DFT results

| Formula | Symmetry | System | Method | Remark | Result |
|---|---|---|---|---|---|
| Sr3Ca3Pt3Ag2Au | C2 | (100) biaxial strain, ε = +2.4% | r2SCAN | without LO-TO splitting | highest phonon wavenumber at q = 0 (without LO–TO splitting) 173 cm^-1 |
| thortveitite-type Sc2Ge2O7 | C2/m | -1.5% biaxial strain in the (100) plane | r2SCAN | - | longest Sc–neighbour distance in the first coordination sphere 2.180 Å; relative change in the (100) interplanar spacing 1.470 % |
| Pb5Se4Te | C2/m | ε = +1.5% along [001], all other strain components zero | SevenNet-0 (machine-learned potential) | - | E(ε) − E(0) 1.197 meV per atom; uniaxial tensile stress (negative in compression) 0.808 GPa |
| MoCoRh5Al | Pmmm | - | PBEsol | - | bulk modulus K 271 GPa |
| L12 Pt3Sn | Pm-3m | +2% biaxial strain in the (001) plane, other dimensions held | WC | - | DOS within ~0.2 eV of E_F 0.320 states/eV per atom; mean carrier speed at the Fermi energy 2.947 10⁵ m/s |
| NbRu2Pt | P4/mmm | +1.12% [100]/[001] shear strain | PET-OMat-S (machine-learned potential) | - | minimum optical phonon frequency ω_min at the Γ point (imaginary modes negative) 120.9 cm^-1 |
| CsC2O2 | C2/m | ε = +2.4% along [010], all other strain components zero | PBEsol | - | E(ε) − E(0) 1.427 meV per atom; uniaxial tensile stress (negative in compression) 0.994 GPa |
| Pb4ZnCuO6 | C2/m | - | r2SCAN | without LO-TO splitting | highest phonon wavenumber at q = 0 (without LO–TO splitting) 590 cm^-1 |